formula & space group & system & functional & remark & result \\
\hline
GeSc$_2$STe$_3$ & No. 160 & -0.5% biaxial strain in the (0001) plane & rVV10 & without LO-TO splitting & highest zone-center phonon 269 cm-1 \\
Pt$_3$SSe$_4$Te & P3m1 & +2% biaxial strain in the (0001) plane & rVV10 & - & volume 22.2 Å³/atom \\
NaLiO & No. 216 & - & HSE06 & - & theoretical smallest direct gap 4.642 eV \\
Al$_2$BNP$_2$ & No. 8 & - & PBEsol & - & shear modulus (Hill average) 79.66 GPa; Young's modulus (Hill average) 199.6 GPa; Poisson's ratio (Hill average) 0.253; Vickers hardness (empirical estimate) 12.03 GPa; longitudinal speed of sound in a polycrystal 9.248 km/s; transverse speed of sound in a polycrystal 5.321 km/s \\
Sc2YAlN4 & P3m1 & - & PBEsol & without LO-TO splitting & highest zone-center phonon 664 cm-1 \\
TiSi3C4 & R3m & at 16 GPa & PBEsol+DMFT & - & largest lasting moment of a d shell in the paramagnet 0.056 μB; largest instantaneous moment of a d shell 1.477 μB \\
Cu$_2$IrHg & No. 123 & on the lattice of Cu2IrZn & r2SCAN & without LO-TO splitting & highest zone-center phonon 268 cm-1 \\
La$_7$In & No. 225 & +3% uniaxial strain along [110] & r2SCAN & - & density of states within about 0.2 eV of the Fermi level 1.343 states/eV per atom; energy relative to the unstrained cell 2.427 meV/atom; uniaxial stress, positive in tension 0.884 GPa \\